Simulation summary

Pt at the Si position (Pt_Si) in beta-silicon nitride in P6_3/m (charge +1, spin 1/2, about Cs symmetry, nucleus: Si with 4 N at 1.72 to 1.75 Å, 2.98 Å from the atom with the most spin, mean of 2 alike) was studied in HSE06, where its net spin on the atom (in its Voronoi cell) equals 0.003 electrons, its net s spin on the atom (in its PAW sphere) equals 0.001 electrons and its net d spin on the atom (in its PAW sphere) equals 0.001 electrons.
Within PBEsol on HSE06 geometries, Ge at the Si position paired with a vacant C site (Ge_Si–Va_C) in 4H-silicon carbide (4H polytype, charge -1, spin 1/2, on the hexagonal site of C and the hexagonal site of Si, about C1 symmetry, nucleus: Si with 3 C at 1.91 to 2.02 Å and 1 Si at 2.56 Å, 2.96 Å from the atom with the most spin) is found to have a net spin on the atom (in its Voronoi cell) of 0.076 electrons.
A substitutional Au impurity paired with an O interstitial defect (Au_Si–O_i) in diamond cubic silicon (charge 0, spin 1/2, about Cs symmetry, nucleus: Si with 4 Si at 2.33 to 2.36 Å, 4.72 Å from the atom with the most spin, mean of 2 alike) was studied in PBEsol on HSE06 geometries, where its net spin on the atom (in its Voronoi cell) equals 0.017 electrons.
Within PBEsol on HSE06 geometries, F at the O position paired with N at the O position (F_O–N_O) in baddeleyite-type hafnium oxide (charge -1, spin 1/2, on the O site with 4 Hf at a mean 2.20 Å and the O site with 3 Hf at a mean 2.08 Å, about C1 symmetry, nucleus: Hf with 7 O at 2.05 to 2.26 Å, 5.65 Å from the atom with the most spin) is found to have a net spin on the atom (in its Voronoi cell) of 0.016 electrons.
Ag at the Si position (Ag_Si) in alpha-quartz silica in P3_221 (charge 0, spin 1/2, about C2 symmetry, nucleus: Ag with 4 O at 1.89 to 2.05 Å, part of the defect, 2.05 Å from the atom with the most spin) was studied in PBEsol on HSE06 geometries (remark: HSE06, which gave the structure, may spread the hole too far), where its net spin on the atom (in its Voronoi cell) equals 0.227 electrons.
An oxygen divacancy (Va_O–Va_O) in hafnon (hafnium silicate) (charge -1, spin 1/2, about C1 symmetry, nucleus: Si with 3 O at 1.68 to 1.70 Å, 2.75 Å from the atom with the most spin) was studied in DD-PBE0 on HSE06 geometries (remark: this charge is never the stable one), where its net spin on the atom (in its Voronoi cell) equals 0.096 electrons.
Si at the Al position paired with a H interstitial defect (Si_Al–H_i) in alpha-alumina (charge -1, spin 1/2, about C3 symmetry, nucleus: Si with 1 H at 1.41 Å and 3 O at 1.80 Å, part of the defect and with the most spin) was studied in DD-PBE0 on HSE06 geometries, where its net spin on the atom (in its Voronoi cell) equals 0.559 electrons.
Within HSE06, Cu at the Ti position (Cu_Ti) in tetragonal strontium titanate (charge -1, spin 1, about C1 symmetry, nucleus: Ti with 6 O at 1.87 to 2.04 Å, 3.85 Å from the atom with the most spin, mean of 3 alike) (remark: some of the distortion may be the host's own) is found to have a net spin on the atom (in its Voronoi cell) of 0.013 electrons, a net s spin on the atom (in its PAW sphere) of 0.003 electrons, a net p spin on the atom (in its PAW sphere) of 0.005 electrons and a net d spin on the atom (in its PAW sphere) of 0.012 electrons.
Within DD-PBE0 on HSE06 geometries, an O interstitial (O_i) in HZO (HfZrO4) in Pc (polar orthorhombic phase, Hf and Zr in alternate (001) planes, charge +1, spin 1/2, about C1 symmetry, nucleus: Hf with 7 O at 2.04 to 2.22 Å, 2.14 Å from the atom with the most spin) (remark: this charge is never the stable one) is found to have a net spin on the atom (in its Voronoi cell) of -0.003 electrons.
A N-on-O antisite defect paired with a vacant O site (N_O–Va_O) in sinoite (disilicon dinitride oxide) (charge 0, spin 1/2, about Cs symmetry, nucleus: Si with 3 N at 1.75 to 1.77 Å, 3.02 Å from the atom with the most spin, mean of 2 alike) was studied in HSE06, where its net spin on the atom (in its Voronoi cell) equals -0.002 electrons and its net p spin on the atom (in its PAW sphere) equals -0.001 electrons.
Cu on Si's site in zinc-blende SiGe in F-43m (an ordered alloy, charge -2, spin 1/2, about Cs symmetry, nucleus: Si with 4 Ge at 2.41 Å, 5.88 Å from the atom with the most spin, mean of 2 alike) was studied in HSE06, where its net spin on the atom (in its Voronoi cell) equals 0.039 electrons, its net s spin on the atom (in its PAW sphere) equals 0.003 electrons, its net p spin on the atom (in its PAW sphere) equals 0.013 electrons and its net d spin on the atom (in its PAW sphere) equals 0.001 electrons.